Simulation summary

Within B3LYP, cubic Zn3CdS4 (P-43m) (remark: doubtful: it includes the strain energy of another functional's geometry) is found to have an alloy formation enthalpy from the F-43m parent compounds CdS and ZnS of 16.18 meV/atom.